Task: estimate the DFT (r2SCAN) result for LuRuB2 (space group Pnma).
Answer: magnetization M 0.0 Bohr magnetons per atom

Task: estimate the DFT (r2SCAN) result for hexagonal HfVInC (space group P-6m2, #187).
Answer: magnetization M 0.0 Bohr magnetons per atom

Q: What does DFT (r2SCAN) give for CaLaRu4Si4 (space group P4/mmm)?
A: The magnetization M is 0.0 Bohr magnetons per atom.

Q: What does r²SCAN+rVV10 give for orthorhombic BaSrPb (space group Pmc21, #26)?
A: The magnetization M is 0.0 Bohr magnetons per atom.

Task: estimate the DFT (r2SCAN) result for CaIn8 (space group I4/mmm).
Answer: magnetization M 0.0 Bohr magnetons per atom

Q: What does DFT (r2SCAN) give for trigonal Pb2CdF6 (space group P-3m1, #164)?
A: The magnetization M is 0.0 Bohr magnetons per atom.

Q: What does r²SCAN+rVV10 give for tetragonal Th3Bi2Te (space group P4/mmm, #123)?
A: The magnetization M is 0.1 Bohr magnetons per atom.

Q: What does r²SCAN+rVV10 give for KCu6S2 (space group I4/mmm)?
A: The magnetization M is 0.0 Bohr magnetons per atom.